At the B3LYP-D4/C-PCM level, the second intermediate in the aqueous cleavage of the Si-O bond of Si(OH)2F-OSi(OH)3 (a cluster model of SiO2) by H3PO4 (1 further explicit water, etchant at 1 mol/L, associative path; at this point: adduct) shows a Si-O distance (bond to the leaving group) of 1.953 Å.
At the B3LYP-D4/C-PCM level, the second transition state in the aqueous cleavage of the Si-O bond of SiF3-OSiH3 (a cluster model of SiO2) by H3PO4 (no further explicit waters, etchant at 1 mol/L, associative path; at this point: H transfer) shows a Si-O distance (bond to the leaving group) of 1.803 Å and a magnitude of the imaginary frequency of 719 cm-1.